Calculated properties

[DFT-PBEsol] η2-CuAl (100), film thickness 3.9 Å: work function = 4.42 eV
[MEAM (force field)] L11 CuNi (112̄0), film thickness 3.7 Å: surface energy = 1.63 J/m²
[PBE+D3] GaInSb₂ in #156, neutral Sb antisite on the In site, periodic cell with 36 atoms (remark: doubtful): net spin moment of the cell = 0.241 μB, largest spin moment on one atom = 0.059 μB
[LAK] MoTaAs₄ in #1: density of states within about 0.4 eV of the Fermi level = 0.393 states/eV per atom